crystal & system & method & remark & result \\
\hline
amorphous In-Zn mixed oxide with a molar In-to-Zn ratio of 1:2 & Zn atom (bonded to 4 O; 3.99 Å from the defect) at an O vacancy holding two H (charge +2; as one H on metal and a hydroxyl; the missing O was bonded to 1 In and 3 Zn; nearest metals Zn at 1.7 Å, In at 1.9 Å, Zn at 2.2 Å, Zn at 2.7 Å and In at 3.3 Å) & LAK on r2SCAN geometries & such values missed their lab check; a learned potential made the glass & quadrupole coupling C_Q of ⁶⁷Zn 21.3 MHz \\
a-In–Ga–Zn–O with cation ratio In:Ga:Zn = 1:3:6 & Zn atom (bonded to 4 O; 3.68 Å from the defect) at an O vacancy holding one H (charge -1; as H on metal; the missing O was bonded to 1 Ga and 3 Zn; nearest metals Zn at 1.5 Å, Ga at 1.7 Å, Zn at 2.0 Å, Zn at 2.3 Å and Ga at 3.5 Å) & HSE06 on r2SCAN geometries & such values missed their lab check; a learned potential made the glass; metals trap two of the electrons, and in HSE06 such forms are almost never as stable as charge +1 & quadrupole coupling C_Q of ⁶⁷Zn 28.9 MHz \\
amorphous Ga-Zn mixed oxide with a molar Ga-to-Zn ratio of 2:1 & Zn atom (bonded to 4 O; 3.25 Å from the defect) at interstitial H (charge -1; as a hydroxyl; nearest metals Zn at 2.4 Å, Ga at 2.4 Å, Ga at 2.4 Å, Zn at 2.5 Å and Ga at 2.6 Å) & HSE06 on r2SCAN geometries & such values missed their lab check; a learned potential made the glass; metals trap two of the electrons; includes a lasting rearrangement of the glass & quadrupole coupling C_Q of ⁶⁷Zn -28.3 MHz \\
amorphous In-Ga-Zn oxide (In:Ga:Zn = 1:1:4) & Zn atom (bonded to 4 O; 2.81 Å from the defect) at an O vacancy holding one H (charge +1; as H on metal; the missing O was bonded to 1 In and 2 Zn; nearest metals Zn at 1.7 Å, Zn at 1.7 Å, Zn at 2.8 Å, In at 3.0 Å and In at 3.3 Å) & r2SCAN & such values missed their lab check; a learned potential made the glass; includes a lasting rearrangement of the glass & quadrupole coupling C_Q of ⁶⁷Zn -17.4 MHz; field-gradient asymmetry η 0.62 \\
amorphous In-Zn mixed oxide with a molar In-to-Zn ratio of 2:1 & Zn atom (bonded to 4 O; to 5 O without the defect; 1.85 Å from the defect) at an O vacancy (charge +2; the missing O was bonded to 1 In and 3 Zn; nearest metals Zn at 1.8 Å, Zn at 2.0 Å, In at 2.7 Å, Zn at 2.7 Å and In at 3.3 Å) & HSE06 on r2SCAN geometries & such values missed their lab check; a learned potential made the glass & quadrupole coupling C_Q of ⁶⁷Zn 17.1 MHz \\
amorphous In-Zn oxide (In:Zn = 1:1) & Zn atom (bonded to 4 O; 3.32 Å from the defect) at an O vacancy (charge +2; the missing O was bonded to 4 In; nearest metals In at 2.2 Å, In at 2.3 Å, In at 2.4 Å, In at 2.8 Å and Zn at 3.2 Å) & HSE06 on r2SCAN geometries & such values missed their lab check; a learned potential made the glass; the sign means little, as η is near 1 & quadrupole coupling C_Q of ⁶⁷Zn -24.3 MHz \\
amorphous Ga-Zn mixed oxide with a molar Ga-to-Zn ratio of 1:5 & Zn atom (bonded to 4 O and 1 H; to 4 O without the defect; 1.74 Å from the defect) at interstitial H (charge -1; as H on metal; nearest metals Zn at 1.7 Å, Zn at 1.7 Å, Zn at 2.2 Å, Zn at 2.8 Å and Zn at 3.4 Å) & LAK on r2SCAN geometries & such values missed their lab check; a learned potential made the glass; usually not the lowest form at this charge & quadrupole coupling C_Q of ⁶⁷Zn 14.0 MHz \\
a-In–Ga–Zn–O with cation ratio In:Ga:Zn = 2:1:3 & Zn atom (bonded to 3 O; 3.43 Å from the defect) at an O vacancy holding one H (charge +1; as H on metal; the missing O was bonded to 1 Ga and 2 Zn; nearest metals Ga at 1.8 Å, Zn at 1.9 Å, Zn at 2.1 Å, Zn at 2.9 Å and Ga at 3.3 Å) & LAK on r2SCAN geometries & such values missed their lab check; a learned potential made the glass & quadrupole coupling C_Q of ⁶⁷Zn 52.2 MHz \\
amorphous In-Ga-Zn oxide (In:Ga:Zn = 5:1:6) & Zn atom (neighbours O at 1.97, 2.00 and 2.15 Å; H at 1.60 Å; nearest metal Zn at 2.77 Å; 1.6 Å from the defect) at interstitial H (charge -1; as H on metal; nearest metals Zn at 1.6 Å, Zn at 1.7 Å, In at 3.1 Å, In at 3.4 Å and Zn at 3.4 Å) & r2SCAN & such values missed their lab check; a learned potential made the glass; usually not the lowest form at this charge; includes a lasting rearrangement of the glass; the sign means little, as η is near 1 & quadrupole coupling C_Q of ⁶⁷Zn 25.9 MHz; field-gradient asymmetry η 0.97 \\
amorphous Ga-Zn mixed oxide with a molar Ga-to-Zn ratio of 1:1 & Zn atom (bonded to 4 O; 3.28 Å from the defect) at an O vacancy (charge 0; the missing O was bonded to 1 Ga and 3 Zn; nearest metals Zn at 1.6 Å, Ga at 1.6 Å, Zn at 1.8 Å, Ga at 3.0 Å and Zn at 3.0 Å) & HSE06 on r2SCAN geometries & such values missed their lab check; a learned potential made the glass & quadrupole coupling C_Q of ⁶⁷Zn -19.2 MHz \\
amorphous In-Ga-Zn oxide (In:Ga:Zn = 3:2:1) & Zn atom (bonded to 6 O; to 5 O without the defect; 2.61 Å from the defect) at interstitial H (charge -1; as a hydroxyl; nearest metals Zn at 2.4 Å, Zn at 2.6 Å, Ga at 2.7 Å, In at 2.7 Å and In at 3.0 Å) & LAK on r2SCAN geometries & such values missed their lab check; a learned potential made the glass; metals trap two of the electrons, and in HSE06 such forms are almost never as stable as charge +1; includes a lasting rearrangement of the glass & quadrupole coupling C_Q of ⁶⁷Zn -5.1 MHz \\
a-In–Ga–Zn–O with cation ratio In:Ga:Zn = 2:1:2 & Zn atom (bonded to 4 O at 1.91 to 2.09 Å), no defects, quench #7 & HSE06 on r2SCAN geometries & such values missed their lab check; a learned potential made the glass; the sign means little, as η is near 1 & quadrupole coupling C_Q of ⁶⁷Zn -27.5 MHz \\
a-In–Ga–Zn–O with cation ratio In:Ga:Zn = 1:1:2 & Zn atom (bonded to 5 O; to 4 O without the defect; 3.70 Å from the defect) at an O vacancy holding one H (charge -1; as H on metal; the missing O was bonded to 1 Ga and 2 Zn; nearest metals Zn at 1.6 Å, Ga at 1.7 Å, Zn at 2.1 Å, Zn at 3.2 Å and Ga at 3.3 Å) & r2SCAN & such values missed their lab check; a learned potential made the glass; it may ionize in a larger cell; metals trap two of the electrons, and in HSE06 such forms are almost never as stable as charge +1 & quadrupole coupling C_Q of ⁶⁷Zn 9.2 MHz; field-gradient asymmetry η 0.32 \\
amorphous In-Zn mixed oxide with a molar In-to-Zn ratio of 1:5 & Zn atom (bonded to 3 O at 1.86 to 1.94 Å), no defects, quench #4 & HSE06 on r2SCAN geometries & such values missed their lab check; a learned potential made the glass & quadrupole coupling C_Q of ⁶⁷Zn 53.3 MHz \\
reduced-density amorphous InGaZnO$_4$ (ρ = 5.24 g cm⁻³) & Zn atom (bonded to 5 O; to 4 O without the defect; 3.13 Å from the defect) at an O vacancy (charge 0; the missing O was bonded to 2 Ga and 1 Zn; nearest metals Ga at 1.3 Å, Ga at 1.5 Å, Zn at 3.1 Å, Ga at 3.9 Å and In at 3.9 Å) & r2SCAN & such values missed their lab check; a learned potential made the glass & quadrupole coupling C_Q of ⁶⁷Zn -25.1 MHz; field-gradient asymmetry η 0.67 \\
amorphous In-Zn mixed oxide with a molar In-to-Zn ratio of 5:1 & Zn atom (neighbours O at 1.90, 1.97, 2.10 and 2.16 Å; nearest metal Zn at 2.74 Å; 2.33 Å from the defect) at an O vacancy (charge +2; the missing O was bonded to 2 In and 1 Zn; nearest metals Zn at 2.3 Å, In at 2.5 Å, In at 2.9 Å, Zn at 3.2 Å and In at 3.2 Å) & r2SCAN & such values missed their lab check; a learned potential made the glass & quadrupole coupling C_Q of ⁶⁷Zn 40.3 MHz; field-gradient asymmetry η 0.73 \\
amorphous In-Zn mixed oxide with a molar In-to-Zn ratio of 1:3 & Zn atom (bonded to 4 O; 3.96 Å from the defect) at interstitial H (charge -1; as a hydroxyl; nearest metals Zn at 2.4 Å, Zn at 2.9 Å, In at 2.9 Å, Zn at 2.9 Å and In at 3.0 Å) & HSE06 on r2SCAN geometries & such values missed their lab check; a learned potential made the glass; it may ionize in a larger cell; metals trap two of the electrons, and in HSE06 such forms are almost never as stable as charge +1; includes a lasting rearrangement of the glass; the sign means little, as η is near 1 & quadrupole coupling C_Q of ⁶⁷Zn -17.5 MHz \\
a-In–Ga–Zn–O with cation ratio In:Ga:Zn = 3:1:1 & Zn atom (neighbours O at 1.99, 2.01 and 2.04 Å; H at 1.63 Å; nearest metal Zn at 3.16 Å; 1.63 Å from the defect) at interstitial H (charge -1; as H on metal; nearest metals Zn at 1.6 Å, In at 2.3 Å, In at 2.6 Å, Zn at 3.7 Å and Ga at 3.7 Å) & HSE06 on r2SCAN geometries & such values missed their lab check; a learned potential made the glass; usually not the lowest form at this charge; includes a lasting rearrangement of the glass; the sign means little, as η is near 1 & quadrupole coupling C_Q of ⁶⁷Zn -12.8 MHz; field-gradient asymmetry η 0.87 \\
amorphous Ga-Zn mixed oxide with a molar Ga-to-Zn ratio of 1:2 & Zn atom (bonded to 4 O; 3.66 Å from the defect) at an O vacancy (charge 0; the missing O was bonded to 1 Ga and 2 Zn; nearest metals Ga at 1.5 Å, Zn at 1.5 Å, Zn at 1.9 Å, Ga at 3.0 Å and Zn at 3.3 Å) & HSE06 on r2SCAN geometries & such values missed their lab check; a learned potential made the glass & quadrupole coupling C_Q of ⁶⁷Zn 21.9 MHz \\
a-In–Ga–Zn–O with cation ratio In:Ga:Zn = 1:3:2 & Zn atom (bonded to 4 O; 3.74 Å from the defect) at an O vacancy holding one H (charge -1; as H on metal; the missing O was bonded to 2 Ga and 1 Zn; nearest metals Ga at 1.5 Å, Ga at 1.7 Å, Zn at 2.3 Å, Ga at 3.2 Å and Ga at 3.3 Å) & LAK on r2SCAN geometries & such values missed their lab check; a learned potential made the glass; metals trap two of the electrons, and in HSE06 such forms are almost never as stable as charge +1 & quadrupole coupling C_Q of ⁶⁷Zn -32.7 MHz \\
a-In–Ga–Zn–O with cation ratio In:Ga:Zn = 10:1:1 & Zn atom (bonded to 4 O; 3.95 Å from the defect) at interstitial H (charge -1; as H on metal; nearest metals In at 1.8 Å, In at 2.8 Å, Zn at 2.9 Å, Ga at 3.2 Å and In at 3.2 Å) & HSE06 on r2SCAN geometries & such values missed their lab check; a learned potential made the glass; usually not the lowest form at this charge; includes a lasting rearrangement of the glass & quadrupole coupling C_Q of ⁶⁷Zn 22.0 MHz \\
amorphous In-Ga-Zn oxide (In:Ga:Zn = 2:3:1) & Zn atom (bonded to 4 O; 3.48 Å from the defect) at an O vacancy holding one H (charge +1; as H on metal; the missing O was bonded to 2 Ga and 1 Zn; nearest metals Ga at 1.7 Å, Ga at 1.7 Å, Zn at 2.6 Å, Ga at 3.5 Å and Zn at 3.5 Å) & LAK on r2SCAN geometries & such values missed their lab check; a learned potential made the glass; includes a lasting rearrangement of the glass & quadrupole coupling C_Q of ⁶⁷Zn 12.2 MHz \\